At the r2SCAN level, tetragonal La3PtIn11 (space group P4/mmm) shows a formation energy of -0.6 eV per atom. According to r2SCAN+rVV10, triclinic C22H16CoN14S2 (space group P-1) has an electron effective mass of 22.00 electron masses. At the r2SCAN+U level, monoclinic Zn2NiV3O8 (space group C2) shows an energy above hull of 0.0 meV/atom and a density of 5.33 g/cm³. At the r2SCAN+rVV10 level, LuInBr6 (space group C2) shows a hole density of states mass of 2.7 m_e, an effective density of valence states at 300 K of 1.1e+20 per cm³ and a distance to the next valence band of 0.08 eV. According to r2SCAN, monoclinic Mn3ZnN (space group P21/m) has a magnetic moment of 0.0 μB per atom. According to r2SCAN+U shifted to the HSE06 gap, triclinic Mg2ScMoO6 (space group P1) has a refractive index at 589 nm (at 5° from c) of 2.16, a refractive index at 589 nm (perpendicular to the ac plane) of 2.29 and a refractive index at 589 nm (at 22° from a) of 2.38. At the r2SCAN+U level, monoclinic LiMn2P3O10 (space group P21/m) shows a volume of 11 Å³ per atom. At the r2SCAN level, tetragonal SrRu2Al2B (space group P4/mmm) shows a states at the Fermi level per eV per atom of its element (Sr 4d) of 0.36, a states at the Fermi level per eV per atom of its element (Ru 4d) of 0.45, a states at the Fermi level per eV per atom of its element (Al 3p) of 0.33 and a states at the Fermi level per eV per atom of its element (B 2p) of 0.11. According to r2SCAN+rVV10 shifted to the HSE06 gap, triclinic CuC6O6S2F4·6H2O (space group P-1) has an onset of direct absorption at 1 per μm of 5.70 eV, a calculated onset above band gap of 1.54 eV, an onset of direct absorption at 10 per μm of 6.35 eV, a direct absorption at 589 nm of 0.00 per μm and an efficiency of an ideal solar cell 0.5 μm thick by direct absorption of 0.0 %. At the r2SCAN level, ScIn2S4 (space group Imma) shows an elastic constant (C11) of 81.9 GPa, an elastic constant (C12) of 43.9 GPa, an elastic constant (C13) of 49.6 GPa, an elastic constant (C22) of 89.4 GPa, an elastic constant (C23) of 62.6 GPa and an elastic constant (C33) of 87.1 GPa. At the r2SCAN level, monoclinic Ca8Ag2Si (space group Cm) shows a volume of 34 Å³ per atom. According to r2SCAN, hexagonal Sc6Rh5Al7 (space group P63/mcm) has a wavelength (dip in reflectance) of 430 nm and a reflectance (dip in reflectance) of 44 %. According to r2SCAN+rVV10, demicheleite-(Br) (bismuth sulfide bromide) has an electrons per atom (filled shells, Bi 6s) of 1.9, a band centre from the valence band top (filled shells, Bi 6s) of -9.56 eV, an electrons per atom (filled shells, Bi 6p) of 2.1, an electrons per atom (filled shells, S 3p) of 4.6, a band centre from the valence band top (filled shells, S 3p) of -1.85 eV and an electrons per atom (filled shells, Br 4p) of 5.4. According to r2SCAN, monoclinic SrCl2F2 (space group C2/m) has a formation energy of -2.5 eV per atom. At the r2SCAN level, monoclinic KSeO2Cl (space group P21/m) shows a volume of 22 Å³ per atom. At the r2SCAN level, trigonal SrPdUO6 (space group P-31c) shows a formation energy of -2.4 eV per atom.